Computed values

Compound; Symmetry; Functional; Remark; Result
Bi1 In2 S4; Imma; r2SCAN with spin–orbit coupling; The undoped crystal's own electrons and holes change the coefficient by 10 μV/K or more up to 10²¹ per cm³ at 300 K, up to 10²¹ at 600 K and up to 10²¹ at 900 K, and the second set's often at heavier doping and lower temperature too. Those values, of which some even have their sign reversed, hang on the overlap, and on giving electrons and holes the same relaxation time. r2SCAN can close a real gap. HSE06 gives these bands no gap; "number density of carriers of each sign without doping at 300 K 2.4e+21 cm^-3; number density of carriers of each sign without doping at 600 K 2.4e+21 cm^-3; number density of carriers of each sign without doping at 900 K 2.4e+21 cm^-3"
P1 Sb1 Sr2 Zn1; P2₁/m; HSE06 with spin–orbit coupling; -; "number density of carriers of each sign without doping at 600 K 4.4e+15 cm^-3; number density of carriers of each sign without doping at 900 K 2.1e+17 cm^-3"
As2 S1 Te2; P-1; HSE06 with spin–orbit coupling; -; "number density of carriers of each sign without doping at 600 K 6.1e+16 cm^-3; number density of carriers of each sign without doping at 900 K 1.4e+18 cm^-3"
P; P-3m1; HSE06 with spin–orbit coupling; -; "number density of carriers of each sign without doping at 600 K 5.1e+16 cm^-3; number density of carriers of each sign without doping at 900 K 1.2e+18 cm^-3"
As1 Nb1 Si1; P4/nmm; r2SCAN with spin–orbit coupling; The undoped crystal's own electrons and holes change the coefficient by 10 μV/K or more up to 10²¹ per cm³ at 300 K, up to 10²¹ at 600 K and up to 10²¹ at 900 K, and the second set's often at heavier doping and lower temperature too. Those values, of which some even have their sign reversed, hang on the overlap, and on giving electrons and holes the same relaxation time. r2SCAN can close a real gap. HSE06 gives these bands no gap; "number density of carriers of each sign without doping at 300 K 4.1e+20 cm^-3; number density of carriers of each sign without doping at 600 K 5.7e+20 cm^-3; number density of carriers of each sign without doping at 900 K 7.7e+20 cm^-3"
As1 Pd1 Tm1; Pnma; r2SCAN with spin–orbit coupling; The undoped crystal's own electrons and holes change the coefficient by 10 μV/K or more up to 10¹⁹ per cm³ at 300 K, up to 10²⁰ at 600 K and up to 10²⁰ at 900 K, and the second set's often at heavier doping and lower temperature too. Those values, of which some even have their sign reversed, hang on the gap, and on giving electrons and holes the same relaxation time. r2SCAN usually makes a gap too narrow. In the DFT code and without spin-orbit coupling, HSE06 gives these bands no gap; "number density of carriers of each sign without doping at 300 K 6.3e+18 cm^-3; number density of carriers of each sign without doping at 600 K 3.1e+19 cm^-3; number density of carriers of each sign without doping at 900 K 7.2e+19 cm^-3"
Bi2 Mg1 Te4; R-3m; HSE06 with spin–orbit coupling; -; "number density of carriers of each sign without doping at 300 K 9e+15 cm^-3; number density of carriers of each sign without doping at 600 K 9e+17 cm^-3; number density of carriers of each sign without doping at 900 K 6e+18 cm^-3"
Mg1 Sn1 Sr1; Pnma; HSE06 with spin–orbit coupling; -; "number density of carriers of each sign without doping at 300 K 9.6e+18 cm^-3; number density of carriers of each sign without doping at 600 K 3e+19 cm^-3; number density of carriers of each sign without doping at 900 K 6.4e+19 cm^-3"